Q: What does r2SCAN+rVV10 shifted to the HSE06 gap give for Cs3Ru2Cl9 (space group P63/mmc)?
A: The calculated blueshift of the absorption onset from the bandgap is 0.06 eV, the direct absorption onset at α = 10 μm⁻¹ is 1.99 eV, the direct absorption coefficient at 589 nm is 0.61 per μm and the limiting efficiency of a 0.5-micrometre-thick solar cell based on the direct absorption spectrum is 12.0 %.

Q: What does DFT-r2SCAN give for K3ErOs2O9 (space group P-3m1)?
A: The nearest-neighbour Os–O distance is 1.87 Å, the nearest-neighbour Er–O distance is 2.19 Å and the nearest-neighbour K–O distance is 2.78 Å.

Q: What does r2SCAN+rVV10 give for C10H11Cl2N3Pd (space group P-1)?
A: The hydrogen 1s occupation number per atom is 0.7, the centroid of the occupied H 1s PDOS (E_VBM = 0) is -6.09 eV, the chlorine 3p occupation number per atom is 5.6 and the centroid of the occupied Cl 3p PDOS (E_VBM = 0) is -1.65 eV.

Task: estimate the r2SCAN+rVV10 result for Na2InSbCl6 (space group R3).
Answer: hole effective mass in the ab plane 1.4 mₑ and hole eff. mass (c direction) 2.1 mₑ

Task: estimate the r2SCAN+rVV10 result for Ba4AsS2 (space group Cmcm).
Answer: elastic tensor component C11 70.3 GPa, elastic tensor component C12 24.8 GPa, elastic tensor component C13 19.6 GPa, elastic tensor component C22 50.8 GPa, elastic tensor component C23 24.4 GPa and elastic tensor component C33 52.3 GPa

Q: What does DFT-r2SCAN give for La2Zn3Ge (space group Pmm2)?
A: The ΔHf is -0.57 eV/atom.

Task: estimate the DFT-r2SCAN result for CuAgAl2 (space group P4/mmm).
Answer: CIELAB lightness L* 88, CIELAB a* (+ red, − green) 2, b* coordinate in CIELAB colour space 4 and chroma in the CIE L*a*b* colour space 5

Q: What does r2SCAN+U+rVV10 give for MnGaBrCl4 (space group C2/m)?
A: The ΔHf is -1.32 eV/atom.

Task: estimate the r2SCAN+rVV10 shifted to the HSE06 gap result for C7H12N6 (space group P-1).
Answer: static index of refraction (electronic only) 1.84, electronic part of the relative permittivity (εel) 3.39, real refractive index (589 nm) 1.91, zero-frequency electronic birefringence Δn(0) 0.493, Δn at 589 nm 0.595 and V-number 15

Q: What does DFT-r2SCAN give for SrPtZn2Al (space group Imm2) (remark: metallic, and in good metals electrons carry most of the heat)?
A: The K/μ is 2.71, the longitudinal sound velocity is 3.85 km s⁻¹, the vt is 1.92 km s⁻¹, the average sound velocity is 2.15 km s⁻¹, the Debye temperature is 235 K and the κL,min is 0.58 W m-1 K-1.

Q: What does r2SCAN+U give for Cs2PuO2Cl4 (space group C2/m)?
A: The O quadrupolar coupling constant CQ (absolute value) is 1.84 MHz, the max. NQR freq. (O) is 0.550 MHz, the zz component of the Cl electric-field-gradient tensor in its principal axis system is 5.88 ×10²¹ V/m², the (Vxx − Vyy)/Vzz at the Cl site is 0.92, the Cl quadrupolar coupling constant CQ (absolute value) is 11.6 MHz and the max. NQR freq. (Cl) is 6.57 MHz.

Task: estimate the DFT-r2SCAN result for Cs3BaCa2H9 (space group P-3m1).
Answer: ΔHf -0.47 eV/atom

Q: What does DFT-r2SCAN give for RbKGa2Pb2 (space group P4mm)?
A: The DOS at EF with SOC is 0.14 per eV per atom.

Q: What does DFT-r2SCAN give for MgIrSb (space group F-43m)?
A: The CIELAB lightness L* is 74, the CIELAB a* (+ red, − green) is -2, the b* coordinate in CIELAB colour space is -3 and the chroma in the CIE L*a*b* colour space is 4.

Task: estimate the DFT-r2SCAN result for AmMoO5 (space group P2_1/c).
Answer: ΔHf -2.46 eV/atom

Q: What does DFT-HSE06 give for Cs2ZrI5Br (space group I4mm)?
A: The calculated direct band gap is 2.61 eV, the calculated band gap including spin-orbit coupling is 2.31 eV and the calculated minimum direct band gap with spin-orbit coupling is 2.33 eV.

Q: What does DFT-r2SCAN give for Pd8Cu2Bi (space group C2/m)?
A: The unscreened intraband plasma energy is 3.78 eV, the lowest principal unscreened plasma frequency is 3.34 eV, the negative of the ratio of the real to the imaginary part of the permittivity at 633 nm is 0.45, the total solar absorptance of an opaque surface is 34 %, the fraction of daylight transmitted by a 10-nm-thick film is 24 % and the energy width ΔE of the hyperbolic window is 0.00 eV.

Q: What does DFT-r2SCAN give for CrCo3Ni2 (space group C2/m)?
A: The V/N is 11.0 Å³ per atom.

Q: What does DFT-r2SCAN give for CaCu4Al8 (space group I4/mmm) (remark: metallic, and in good metals electrons carry most of the heat)?
A: The electronic contribution to the thermal conductivity at 300 K (Wiedemann–Franz law) is 72 W m-1 K-1, the K/μ is 1.42, the longitudinal sound velocity is 6.88 km s⁻¹, the vt is 4.15 km s⁻¹, the average sound velocity is 4.59 km s⁻¹, the Debye temperature is 552 K and the κL,min is 1.4 W m-1 K-1.

Task: estimate the DFT-r2SCAN result for CaMg8Pd4 (space group I4/mmm).
Answer: V/N 19.2 Å³ per atom

Task: estimate the DFT-r2SCAN result for MgNbRuGa (space group F-43m).
Answer: V/N 15.3 Å³ per atom

Q: What does r2SCAN+rVV10 give for Na2TlSbBr6 (space group R3)?
A: The effective mass of electrons in the (001) plane is 1.7 mₑ and the electron m* (∥ c) is 1.5 mₑ.

Task: estimate the r2SCAN+rVV10 result for PtSbSe4 (space group C2/m).
Answer: R(450 nm) 49 %, R(550 nm) 44 %, R(633 nm) 43 % and R(650 nm) 42 %

Q: What does DFT-r2SCAN give for Mg4Pt3Au (space group R-3m)?
A: The DOS at EF with SOC is 0.34 per eV per atom.